Calculations on Ga2Zn3CdAg2S8 (P1, triclinic) (uniaxial strain ε = -1.5% along [010]) with GLLB-SC yield a theoretical band gap of 2.81 eV.

With vdW-DF2, we obtain for NiPt (P2/m) (+3% uniaxial strain along [001]) a theoretical band gap of 0.00 eV. Experiment gives unstrained Pt0.5Ni0.5 (alloy, disordered fcc, Fm-3m) a band gap of 0 eV (a metal, no gap).

With OFR2, we obtain for TaSn2 (Fddd) a theoretical band gap of 0.00 eV.

With PBE0-1/3, we obtain for thortveitite-type In2Ge2O7 (C2/m, monoclinic) a theoretical band gap of 5.47 eV. In experiments on In2Ge2O7 (C2/m), the band gap is 4.43 eV.